PBEsol run on Y3AlO6 (Cm), (010) surface, 3.5 Å film finished: mean distance to the nearest neighbour = 1.972 Å, distance between the film's outermost nuclei = 2.233 Å, shortest distance between two atoms = 1.770 Å
PBEsol run on rock-salt PbTe, (110)-oriented surface, 9.2 Å film finished: mean distance to the nearest neighbour = 3.032 Å, distance between the film's outermost nuclei = 7.079 Å, shortest distance between two atoms = 3.025 Å
r2SCAN run on monoclinic Al3As4Ga3Sb2 (Cm, No. 8), (010)-oriented surface, 18.8 Å film finished: mean distance to the nearest neighbour = 2.484 Å, distance between the film's outermost nuclei = 16.97 Å, shortest distance between two atoms = 2.443 Å
PBE run on PdAu (R-3m), (11-20) surface, 5.7 Å film finished: mean distance to the nearest neighbour = 2.776 Å, distance between the film's outermost nuclei = 4.190 Å, shortest distance between two atoms = 2.761 Å
PBE run on monoclinic Al2Co (P2/m, No. 10), (001)-oriented surface, 12.7 Å film finished: mean distance to the nearest neighbour = 2.499 Å, distance between the film's outermost nuclei = 11.15 Å, shortest distance between two atoms = 2.453 Å
PBEsol run on B27-BTi, (010)-oriented surface, 6.1 Å film finished: mean distance to the nearest neighbour = 1.998 Å, distance between the film's outermost nuclei = 4.631 Å, shortest distance between two atoms = 1.715 Å
PBEsol run on hexagonal Bi3Na (P63/mmc, No. 194), (0001)-oriented surface, 8.4 Å film finished: mean distance to the nearest neighbour = 3.369 Å, distance between the film's outermost nuclei = 6.228 Å, shortest distance between two atoms = 3.297 Å
PBE run on tetragonal FeMnNi2 (P4/mmm, No. 123), (110)-oriented surface, 5.6 Å film finished: mean distance to the nearest neighbour = 2.470 Å, distance between the film's outermost nuclei = 4.141 Å, shortest distance between two atoms = 2.428 Å
PBE run on trigonal C2Si2SnTa (P3m1, No. 156), (11-20)-oriented surface, 7.8 Å film finished: mean distance to the nearest neighbour = 2.029 Å, distance between the film's outermost nuclei = 7.096 Å, shortest distance between two atoms = 1.784 Å
PBE run on zinc-blende GaP, (110)-oriented surface, 7.8 Å film finished: mean distance to the nearest neighbour = 2.357 Å, distance between the film's outermost nuclei = 6.277 Å, shortest distance between two atoms = 2.344 Å
PBE run on NbCrN (P4/nmm), (100) surface, 6.0 Å film (remark: doubtful) finished: mean distance to the nearest neighbour = 2.008 Å, distance between the film's outermost nuclei = 4.665 Å, shortest distance between two atoms = 1.921 Å
LDA run on trigonal HfN3Zr2 (P-3m1, No. 164), (10-10)-oriented surface, 5.5 Å film finished: mean distance to the nearest neighbour = 2.063 Å, distance between the film's outermost nuclei = 4.204 Å, shortest distance between two atoms = 2.012 Å
PBEsol run on orthorhombic NiPdSi2 (Pmn21, No. 31), (010)-oriented surface, 5.4 Å film finished: mean distance to the nearest neighbour = 2.333 Å, distance between the film's outermost nuclei = 4.227 Å, shortest distance between two atoms = 2.268 Å
PBEsol run on hexagonal FeNi (P-6m2, No. 187), (11-20)-oriented surface, 7.4 Å film finished: mean distance to the nearest neighbour = 2.413 Å, distance between the film's outermost nuclei = 6.122 Å, shortest distance between two atoms = 2.403 Å
r2SCAN run on MgSe, slab model of the (11-20) surface, about 8 Å thick, with S for the outermost Se finished: mean distance to the nearest neighbour = 2.421 Å, height between the outermost atoms = 6.222 Å, distance from a replaced site to the nearest atom of the rest of the film = 2.366 Å
PBE run on orthorhombic Cs2S3 (Cmc21, No. 36), (100)-oriented surface, 11.7 Å film finished: mean distance to the nearest neighbour = 2.626 Å, distance between the film's outermost nuclei = 10.96 Å, shortest distance between two atoms = 2.078 Å
PBEsol run on orthorhombic ordered Hf0.5Ti0.5Si2 (Amm2, No. 38), (010)-oriented surface, 7.2 Å film finished: mean distance to the nearest neighbour = 2.486 Å, distance between the film's outermost nuclei = 5.945 Å, shortest distance between two atoms = 2.375 Å
PBE run on tetragonal C3HfNbTa (I4mm, No. 107), (110)-oriented surface, 4.5 Å film finished: mean distance to the nearest neighbour = 2.184 Å, distance between the film's outermost nuclei = 2.338 Å, shortest distance between two atoms = 2.140 Å
r2SCAN run on ferroelectric NNaO2, (110)-oriented surface, 9.1 Å film finished: mean distance to the nearest neighbour = 1.545 Å, distance between the film's outermost nuclei = 6.895 Å, shortest distance between two atoms = 1.258 Å
PBEsol run on tetragonal NbTe4 (P4/mcc, No. 124), (110)-oriented surface, 18.4 Å film finished: mean distance to the nearest neighbour = 2.835 Å, distance between the film's outermost nuclei = 17.79 Å, shortest distance between two atoms = 2.749 Å
PBE run on Si2TaTi, slab model of the (100) surface, about 7 Å thick (on the ordered crystal's own axes), with Zr for the outermost Ti finished: mean distance to the nearest neighbour = 2.607 Å, height between the outermost atoms = 5.758 Å, distance from a replaced site to the nearest atom of the rest of the film = 2.668 Å
PBE+D3(BJ) run on Ga2SeS (P-3m1), sheet, 2 layers finished: mean distance to the nearest neighbour = 2.409 Å, height between the outermost atoms = 12.52 Å, mean spacing of the layers = 7.712 Å
PBEsol run on rock-salt FK, (001)-oriented surface, 21.2 Å film finished: mean distance to the nearest neighbour = 2.636 Å, distance between the film's outermost nuclei = 18.57 Å, shortest distance between two atoms = 2.620 Å
PBE+D3(BJ) run on monoclinic As2Se3 (C2/m, No. 12), nanosheet, 1 layer finished: mean distance to the nearest neighbour = 2.522 Å, height between the outermost atoms = 5.788 Å, lattice constant a = 3.736 Å, lattice constant b = 9.349 Å
PBE run on tetragonal BiPb (P4/mmm, No. 123), (110)-oriented surface, 15.0 Å film finished: mean distance to the nearest neighbour = 3.429 Å, distance between the film's outermost nuclei = 12.45 Å, shortest distance between two atoms = 3.394 Å
PBE run on 4H-ZnS (P63mc), (10-10) surface, 13.3 Å film finished: mean distance to the nearest neighbour = 2.295 Å, distance between the film's outermost nuclei = 12.63 Å, shortest distance between two atoms = 2.184 Å
r2SCAN run on rhombohedral BiKS2 (R-3m, No. 166), (10-10)-oriented surface, 10.8 Å film finished: mean distance to the nearest neighbour = 2.719 Å, distance between the film's outermost nuclei = 9.545 Å, shortest distance between two atoms = 2.450 Å
PBE run on tetragonal Fe3Ni2 (I4/mmm, No. 139), (110)-oriented surface, 3.5 Å film finished: mean distance to the nearest neighbour = 2.431 Å, distance between the film's outermost nuclei = 1.733 Å, shortest distance between two atoms = 2.405 Å
PBEsol run on SrAl4, (100) film, about 9 Å thick, with Ba for the outermost Sr finished: mean distance to the nearest neighbour = 2.792 Å, height between the outermost atoms = 6.975 Å, distance from a replaced site to the nearest atom of the rest of the film = 3.490 Å
PBE run on orthorhombic ordered Hf0.5Ti0.5C (Pmmn, No. 59), (010)-oriented surface, 9.1 Å film finished: mean distance to the nearest neighbour = 2.189 Å, distance between the film's outermost nuclei = 6.848 Å, shortest distance between two atoms = 2.113 Å
PBE+D3(BJ) run on trigonal S2Ti (P-3m1, No. 164), nanosheet, 1 layer finished: mean distance to the nearest neighbour = 2.417 Å, height between the outermost atoms = 2.872 Å, lattice constant a = 3.368 Å
PBE run on rhombohedral ordered W0.75Mo0.25 (R-3m, No. 166), (0001)-oriented surface, 5.5 Å film finished: mean distance to the nearest neighbour = 2.555 Å, distance between the film's outermost nuclei = 3.978 Å, shortest distance between two atoms = 2.530 Å